Computed values

BLYP run on IrAgCu2 (space group P2/m) finished: formation energy = 0.19 eV/atom